Computed values

crystal; space group; theory; E_form [eV/atom]
cubic Sc2TeSe; No. 227; r2SCAN; -1.6
tetragonal zinc beryllium sulfide Zn4BeS5; No. 119; r2SCAN+rVV10; -1.0
tetragonal Ru-Zn-Al compound Ru3Zn2Al2; No. 139; r2SCAN; -0.4
cubic Li-Mg-Cu-Al compound LiMgCuAl; No. 216; PBEsol; -0.2
orthorhombic SnICl; No. 59; rev-vdW-DF2; -0.8
orthorhombic lithium calcium indium silicide LiCa2InSi2; No. 62; r2SCAN; -0.5
trigonal LiSb4Te4; No. 164; r2SCAN+D4; -0.2
trigonal Ge4TeSe3; No. 156; r2SCAN; -0.2
Mg3In4; R-3; r2SCAN+rVV10; -0.1
Hf2BN; Cmcm; r2SCAN; -1.3
trigonal lithium zirconium nitride Li24Zr15N28; No. 143; r2SCANh; -1.4
trigonal Ni-Cu-Bi compound NiCuBi2; No. 164; r2SCAN; 0.1
hexagonal titanium beryllium boride TiBeB; No. 194; r2SCAN; -0.6
monoclinic Tl3InTiGeO10; No. 11; HSE06; -1.4
hexagonal magnesium technetium germanide Mg2Tc3Ge; No. 194; PBEsol; 0.1
rhombohedral PdHf8Ge4Te8; No. 166; r2SCAN; -0.8